formula; symmetry; method; result
Sc4AsS2; Cmcm; r2SCAN meta-GGA; "shortest Sc–S distance 2.48 Å; shortest Sc–As distance 2.69 Å"
monoclinic lanthanum yttrium sulfide; P21/m, no. 11; r2SCAN meta-GGA; "shortest Y–S distance 2.64 Å; shortest La–S distance 2.87 Å"
monoclinic Ca3Ag3Al; C2/m, no. 12; r2SCAN meta-GGA; "shortest Ag–Al distance 2.59 Å; shortest Ag–Ag distance 2.78 Å; shortest Ca–Ag distance 3.13 Å"
triclinic BaIrO5; P-1, no. 2; r2SCAN meta-GGA; "shortest Ir–O distance 1.79 Å; shortest Ba–O distance 2.75 Å"
NaAg2IrBr8; P-1; r2SCAN+rVV10; "shortest Ir–Br distance 2.48 Å; shortest Ag–Br distance 2.57 Å; shortest Na–Br distance 2.90 Å"
Cu2V6O15; P-1; r2SCAN meta-GGA; "shortest V–O distance 1.62 Å; shortest Cu–O distance 1.83 Å"
triclinic Cu3Mo2O9; P-1, no. 2; r2SCAN meta-GGA; "shortest Mo–O distance 1.74 Å; shortest Cu–O distance 1.90 Å"
Sr3(BO3)2; R-3c; r2SCAN meta-GGA; "shortest B–O distance 1.39 Å; shortest Sr–O distance 2.50 Å"
monoclinic RbTlSnS2; C2/m, no. 12; r2SCAN+rVV10; "shortest Sn–S distance 2.50 Å; shortest Tl–S distance 2.88 Å; shortest Rb–S distance 3.29 Å"
tetragonal Zn2VO(PO4)2; I4cm, no. 108; r2SCAN+U; "shortest P–O distance 1.49 Å; shortest V–O distance 1.58 Å; shortest Zn–O distance 1.88 Å"
orthorhombic Mg4Al; Immm, no. 71; r2SCAN meta-GGA; "shortest Mg–Mg distance 2.96 Å; shortest Mg–Al distance 3.05 Å"
orthorhombic NbCoRuPt; Pmmm, no. 47; r2SCAN meta-GGA; "shortest Co–Pt distance 2.68 Å; shortest Nb–Ru distance 2.68 Å"
beta-zinc diphosphide; P21/c, no. 14; r2SCAN meta-GGA; "shortest P–P distance 2.19 Å; shortest Zn–P distance 2.33 Å"
EuSnP; P4/nmm; r2SCAN+rVV10; "shortest Sn–P distance 2.49 Å; shortest Eu–P distance 2.90 Å"
ThRu2Si2; I4/mmm; r2SCAN meta-GGA; "shortest Ru–Si distance 2.39 Å; shortest Th–Ru distance 3.22 Å"
hexagonal molybdenum disulfide; P63/mmc, no. 194; r2SCAN+rVV10; shortest Mo–S distance 2.40 Å
cubic Pa3Rh3Sb4; I-43d, no. 220; r2SCAN meta-GGA; "shortest Rh–Sb distance 2.69 Å; shortest Pa–Rh distance 2.94 Å"
YRhGa; Pnma; r2SCAN meta-GGA; "shortest Rh–Ga distance 2.60 Å; shortest Y–Rh distance 2.84 Å"
Magnéli phase tetravanadium heptoxide; -; r2SCAN+U; shortest V–O distance 1.74 Å
trigonal Sr3Fe3NbSi2O14; P321, no. 150; r2SCAN+U; "shortest Si–O distance 1.60 Å; shortest Fe–O distance 1.87 Å; shortest Nb–O distance 1.99 Å; shortest Sr–O distance 2.50 Å"
tetragonal yttrium phosphate; -; r2SCAN meta-GGA; "shortest P–O distance 1.54 Å; shortest Y–O distance 2.31 Å"
monoclinic TaMoS4; Cm, no. 8; r2SCAN+rVV10; "shortest Mo–S distance 2.42 Å; shortest Ta–S distance 2.44 Å"
monoclinic Cs2Ac2ZrSe6; C2/m, no. 12; r2SCAN+rVV10; "shortest Zr–Se distance 2.73 Å; shortest Ac–Se distance 3.09 Å; shortest Cs–Se distance 3.58 Å"
MnGa2O4; Fd-3m; r2SCAN+U; "shortest Ga–O distance 2.00 Å; shortest Mn–O distance 2.04 Å"
Rh2O3(II)-type indium oxide; -; r2SCAN meta-GGA; shortest In–O distance 2.14 Å
monoclinic gallium niobate; C2/m, no. 12; r2SCAN meta-GGA; "shortest Nb–O distance 1.80 Å; shortest Ga–O distance 1.89 Å"
rhombohedral barium hexafluoroiridate(IV); R-3, no. 148; r2SCAN meta-GGA; "shortest Ir–F distance 1.95 Å; shortest Ba–F distance 2.80 Å"
trigonal Ge3Te2Se; P3m1, no. 156; r2SCAN+rVV10; "shortest Ge–Se distance 2.67 Å; shortest Ge–Te distance 2.80 Å"
BaMgF4; Cmc21; r2SCAN meta-GGA; "shortest Mg–F distance 1.94 Å; shortest Ba–F distance 2.61 Å"
hexagonal BaSrCu2; P63mc, no. 186; r2SCAN+rVV10; "shortest Cu–Cu distance 2.50 Å; shortest Sr–Cu distance 3.17 Å; shortest Ba–Cu distance 3.28 Å"
orthorhombic YTaN2; Pnma, no. 62; r2SCAN meta-GGA; "shortest Ta–N distance 2.02 Å; shortest Y–N distance 2.42 Å"
orthorhombic Sr2LaTa3O11; Immm, no. 71; r2SCAN meta-GGA; "shortest Ta–O distance 1.86 Å; shortest Sr–O distance 2.49 Å; shortest La–O distance 2.61 Å"